We ran r2SCAN+rVV10 on the (10-13) surface of Hf2S (space group P63/mmc) and found that its work function Φ is 3.80 eV.